{"formula": "Cd4SSe2Te", "sg": "P3m1", "xc": "PBEsol", "E_f [eV atom⁻¹]": -0.51}